{"formula": "clean m-HfO2(-111)", "case": "surface O atom (bonded to H and 2 Hf; 0.1 Å above the adsorbate-free surface's top heavy atom) beside reacted SiMe3(OH) (split into C3H9OSi (on Hf) and H (on O)), coverage 0.76 per nm²", "xc": "PBEsol ΔSCF on r2SCAN+rVV10 geometries", "remark": "its lab check passed, but had no case like this; other products may be lower", "binding energy Eb of the oxygen 1s level with respect to the vacuum level of the surface without adsorbates (calibrated to one measured line) [eV]": 537.15, "oxygen 1s core-electron binding energy shift (ΔCEBE) from the same level in the substrate [eV]": 1.50}